WP2Se7 (C2)
functional: r2SCAN+rVV10
atomic volume: 26.8 A^3/atom